Calculated properties

[r2SCAN] Ga₂O₃ in R-3c, No. 167, corundum prototype, shear system (0001)[-1100], all other strains free to relax: normal strain εn across the shear plane at γ = 1.4% = 0.0 %, normal strain εn across the shear plane at γ = 3.5% = 0.1 %, normal strain εn across the shear plane at γ = 7% = 0.3 %, normal strain εn across the shear plane at γ = 10.5% = 0.6 %, normal strain εn across the shear plane at γ = 14% = 1.2 %
[r2SCAN] TiSi₂ in P6₂22, No. 180, C40 structure, (0001)[-12-10] shear, all other stress components relaxed (remark: past the first instability in r2SCAN): normal strain εn across the shear plane at γ = 27% = -0.3 %, normal strain εn across the shear plane at γ = 28% = -0.2 %, normal strain εn across the shear plane at γ = 28.9% = -0.1 %, normal strain εn across the shear plane at γ = 29.8% = 0.1 %, normal strain εn across the shear plane at γ = 31.5% = 0.5 %
[r2SCAN] CdTe in F-43m, in shear on (111) along [-1-12], other stresses relaxed: normal strain εn across the shear plane at γ = 1.4% = 0.0 %, normal strain εn across the shear plane at γ = 3.5% = 0.0 %, normal strain εn across the shear plane at γ = 7% = 0.0 %, normal strain εn across the shear plane at γ = 10.5% = 0.1 %, normal strain εn across the shear plane at γ = 14% = 0.3 %, normal strain εn across the shear plane at γ = 17.5% = 0.5 %